Computed values

[r2SCAN meta-GGA] amorphous InGaO_x (In/Ga = 1/5), Ga atom (with a share of the trapped electrons; neighbours O at 1.86, 1.88 and 1.92 Å; nearest metal Ga at 2.59 Å; 1.59 Å from the defect) at an O vacancy (charge 0; the missing O was bonded to 3 Ga; nearest metals Ga at 1.4 Å, Ga at 1.6 Å, Ga at 2.8 Å, Ga at 3.2 Å and Ga at 3.4 Å) (remark: a learned potential made the glass): excess s-electron population in the atomic sphere over that of the same atom in the absence of the defect = 0.07
[RPBE-D3//r2SCAN+rVV10] MeOH adsorbed on fluorinated wurtzite ZnO(0001), with 5.6 bridging F per nm², not dissociated, surface concentration 0.92E14 cm-2 (remark: not checked against measurements; the slab has an unscreened polarization field; a bond of the surface opens): adsorption energy, negative when adsorption is favourable = -1.16 eV
[HSE06 on r2SCAN geometries] amorphous Ga-Zn oxide (Ga:Zn = 1:1), O atom (bonded to 1 Ga and 2 Zn; 3.66 Å from the defect) at an O vacancy (charge 0; the missing O was bonded to 3 Ga; nearest metals Ga at 1.5 Å, Ga at 1.9 Å, Ga at 2.1 Å, Zn at 3.2 Å and Zn at 3.6 Å) (remark: such values missed their lab check; a learned potential made the glass; includes a lasting rearrangement of the glass): oxygen-17 quadrupolar coupling C_Q = 4.91 MHz
[rev-vdW-DF2 with HSE06 band edges] InAl3P4 (space group P-43m), Sn on Al's site, an ordered alloy, with the pure elements as reservoirs (remark: not checked against measurements): midgap formation energy = 1.48 eV, most stable charge state with the Fermi level at midgap = 1 e
[r2SCAN+rVV10 with HSE06 band edges] ordered AlSb0.5As0.5 (space group P-4m2), Si-for-As substitution, ordered alloy, at the chemical-potential limit that minimizes the defect formation energy, μ_Si = 0 eV and μ_As = -1.22 eV referenced to the elements (remark: not checked against measurements): defect formation energy at the valence band maximum (q = 0) = 1.14 eV, defect formation energy at the valence band maximum (q = -1) = 1.25 eV, midgap formation energy = 0.58 eV
[RPBE//r2SCAN+rVV10] bulk LaF3 (space group P-3c1), etch reaction LaF3(s) + 2 PEt3(g) → LaF3(PEt3)2(g) (remark: only r2SCAN+rVV10 has a lab check's verdict): overall reaction energy, normalized per atom removed = 1.55 eV
[r2SCAN meta-GGA] Ti at the coincidence interface of Ir(111) with Al-terminated α-Al2O3(0001), one solute atom per 0.77 nm², matched at 3:1 surface cells, rotated by 30°, Al2O3 strained by -1.1% and -1.1% (remark: not checked against measurements; an idealized interface, with no sites tried inside the Al2O3; the cell's two interfaces act on each other across the thin layer): E_seg at the most favorable segregation site, relative to a substitutional site in bulk Ir (negative if bound) = -0.57 eV
[rev-vdW-DF2] clean rutile TiO2(110), ordered monolayer of the amine C6H7N (R-NH2 → RNH2*, R = phenyl), molecules packed at 2.61 per nm², 1 to a cell (remark: sensitive to the slab's thickness): average number of bonds formed with the substrate = 1 per molecule, adsorbate–surface N–Ti bond length = 2.32 Å
[ωB97M-V//r2SCAN+rVV10 with a CCSD(T) cluster correction] otherwise H-covered diamond(110), reaction H(g) + SiH3* → SiH2* + H2(g) (abstraction by a radical) at a surface C atom, a neighbouring C bears H, 1.07 nm² cell (remark: not checked against measurements): binding energy before reaction (negative if bound) = 0.02 eV, E(separated products) − E(separated reactants) = -0.72 eV, reaction energy to the adsorbed product state, referenced to the separated reactants, before desorption = -0.79 eV, E_des (product) = 0.08 eV
[r2SCAN meta-GGA] complex of one nitrogen vacancy and 2 hydrogen atoms near the interface of Al2O3 on GaN(0001), 6.2 Å from the Al2O3/N-face GaN(000-1) interface (interface 2), on the GaN side (remark: one site in one model; the passivant doesn't stay bonded at the defect; the same calculation in HSE06 missed its lab check): E(+3/+1) − E_V, with E_V of GaN = 0.23 eV
[PBE0-D3(BJ)//ωB97X-D3(BJ)] the gas-phase ion-pair formation e⁻ + AsMe2(tBu) → AsMe(tBu)⁺ + CH3⁻ + e⁻ (remark: not checked against measurements): thermochemical threshold E_th(0 K) = 10.03 eV
[RPBE] scandium solute at the Σ9 (221)[1-10] coincidence-site-lattice symmetric tilt boundary in bcc molybdenum, solute concentration at the boundary of 1 atom/0.89 nm² (remark: only its sign in r2SCAN was checked against measurements): free-surface minus interface segregation energy per solute atom (Rice-Wang, negative = embrittling), with the most stable site on either fracture surface = -0.27 eV
[PBEsol with a finer k-mesh on r2SCAN+rVV10 geometries] short-circuited Mo(110)/wurtzite Al0.67Sc0.33N(0001)/Mo(110) capacitor, 8 cation planes thick, ordered alloy with zigzag chains of the rarer cation, bcc Mo strained to fit the film, abrupt single-domain model, with 1/3 N added for each outermost cation at its top interface, at the top electrode (remark: the same calculation in r2SCAN+rVV10 missed its lab check; an electrode reconstructed; includes any change in the interface's bonding): change in electron barrier height on polarisation reversal (pointing away from the electrode minus towards it) = -0.37 eV
[r2SCAN meta-GGA] α-aluminum(III) oxide (space group R-3c), N-for-O substitution next to a Hf-for-Al substitution, q = 0 (remark: such values missed their lab check): O 1s binding energy shift from the defect-free crystal in the initial-state approximation, for one atom 3.2 Å from the defect centre (lower value of 2 site types at this distance) = -0.15 eV, initial-state ΔE_B(O 1s) w.r.t. perfect crystal (one atom at r = 3.2 Å from defect center, higher-valued of 2 site types at this r) = -0.04 eV, O 1s E_B(defective) − E_B(pristine) in the initial-state picture for an atom 3.6 Å from the defect centre = 0.02 eV, O 1s E_B(defective) − E_B(pristine) in the initial-state picture for an atom 3.7 Å from the defect centre = -0.19 eV, O 1s E_B(defective) − E_B(pristine) in the initial-state picture for an atom 5.6 Å from the defect centre = 0.13 eV
[r2SCAN meta-GGA] V_O containing one H in amorphous Al_1Sn_2Zn_4O_x, charge state +1, H bonded to Sn (1.72 Å) and Zn (2.08 Å), closest O 2.40 Å away from H (remark: a learned potential made the glass; this method's wavenumbers just missed their lab check): maximum harmonic vibrational wavenumber of H = 1904 cm^-1, Bader charge on H = -0.38 e
[r2SCAN+rVV10] polar orthorhombic Hf0.5Zr0.5O2 (space group 29) with cation-site Ba at 3.12% and compensating O vacancies on 1.56% of the O sublattice, (111)-oriented film at +3% epitaxial strain, biaxial, one Zr16Hf15BaO63 special quasirandom structure, uniform switching through the Pbcm phase, oxygen ions passing through the cation planes: V/N_cation at the transition state = 34.43 Å^3, theoretical band gap (at the transition state) = 4.06 eV
[r2SCAN with half a core hole] amorphous In-Ga oxide (In:Ga = 2:1), O atom (neighbours Ga at 1.79 Å (which has 4 O), In at 2.04 Å (5 O), In at 2.27 Å (4 O); 3.27 Å from the defect) at an O vacancy (charge 0; the missing O was bonded to 2 In and 1 Ga; nearest metals In at 1.7 Å, In at 1.9 Å, Ga at 2.0 Å, In at 3.6 Å and In at 3.8 Å), 1 eV broadening, energy scale calibrated to ZnO's measured peak (remark: such values missed their lab check; a learned potential made the glass): E_onset (O K-edge, σ = 0.25 Mb) = 531.45 eV, centroid energy of the O K-edge absorption spectrum between 528 and 548 eV = 538.74 eV, oxygen K-edge absorption peak energy (1st of 4 peaks) = 533.7 eV, O K-edge absorption peak energy (2nd of 4 peaks) = 535.5 eV, O K-edge XAS peak energy E_peak (3rd of 4) = 537.9 eV, O K-edge XANES peak energy (peak 4 of 4) = 544.2 eV
[r2SCAN meta-GGA] amorphous InZnO_x (In/Zn = 1/5), Zn atom (bonded to 5 O; 3.38 Å from the defect) at interstitial H (charge -1; as H on metal; nearest metals Zn at 1.6 Å, Zn at 1.9 Å, Zn at 2.1 Å, Zn at 3.0 Å and Zn at 3.1 Å) (remark: such values missed their lab check; a learned potential made the glass; usually not the lowest form at this charge): ⁶⁷Zn quadrupole coupling C_Q (eQV_zz/h) = 8.8 MHz, asymmetry parameter η of the electric field gradient tensor = 0.64
[r2SCAN meta-GGA] Ga at an Ru site in a-Ru46W28N26, arithmetic mean over sites (remark: not checked against measurements; a learned potential made the glass; only 2 sites gave a value; sites were chosen for an easy hop of the host's atom): binding energy of the solute–V_Ru pair at neighbouring sites (positive = bound) = 0.29 eV
[PW6B95-D3(BJ)//ωB97X-D3(BJ)] gas-phase ligand exchange Cp2WH2 + SiCl4 → Cp2W(H)Cl + SiHCl3 (remark: not checked against measurements): ΔH_rxn at 298 K = 16.8 kJ mol⁻¹
[PBEsol ΔSCF on r2SCAN+rVV10 geometries] bare monoclinic HfO2(-111), C atom (bonded to 3 H and N; one of 4 alike) of intact adsorbed SiMe2(NMe2)2, coverage 0.76 per nm² (remark: not checked against measurements; at best metastable, as a reacted form is lower): ΔE_b(C 1s) vs. C bound to 3 H and one N in gaseous (CH3)2Si[N(CH3)2]2 = 0.00 eV
[r2SCAN meta-GGA] Rh (space group Fm-3m), cleavage through a sheet of interstitial O in the (111) plane, 4.0 O per nm² or 1 per 4 primitive cells of the plane, neutral cell, cut between atomic planes 2.19 Å apart (remark: not checked against measurements; r2SCAN probably overstates the clean faces' magnetism): E_seg per O atom (bulk → relaxed cleavage surface, negative values weaken cohesion) = -3.20 eV, relative change in relaxed work of separation with respect to the pure crystal = -45.1 %, relaxed work of separation W_sep (both surfaces combined) = 2.49 J/m^2
[HSE06 hybrid DFT] ordered Sc0.125Al0.875N (space group Cm), Li-for-Sc substitution, chemically ordered alloy: nearest-neighbour Li–N distance, charge state +3 = 1.82 Å, off-centre displacement of the Li atom at charge +3 = 0.64 Å, nearest-neighbour Li–N distance, charge state +1 = 1.89 Å, off-centre displacement of the Li atom at charge +1 = 0.03 Å, nearest-neighbour Li–N distance, charge state 0 = 1.90 Å, off-centre displacement of the Li atom at charge 0 = 0.10 Å
[r2SCAN meta-GGA] cubic yttrium sesquioxide, H interstitial next to a Hf-for-Y substitution, defect charge 0, at the Y position coordinated by 6 oxygen atoms at 2.28 Å: Bader effective charge of an individual O atom at a distance of 0.9 Å from the defect center = -1.42 e, Bader effective charge of an individual Y atom at a distance of 2.0 Å from the defect center = 2.20 e, Bader effective charge of an individual O atom at a distance of 2.4 Å from the defect center = -1.44 e, Bader effective charge of an individual Y atom at a distance of 2.5 Å from the defect center = 2.20 e, average partial charge from Bader analysis of 3 oxygen atoms 2.8 Å away from the defect center = -1.45 e, Bader effective charge of an individual O atom at a distance of 3.3 Å from the defect center = -1.44 e